Computed values

Li2Te (No. 194) / r²SCAN / energy of formation -1.08 eV per atom [lab value: Li2Te (Fm-3m): formation enthalpy = -355.64 kJ/mol (298.15 K)]
Rh6Mg5Sb (No. 71) / r²SCAN / energy of formation -0.60 eV per atom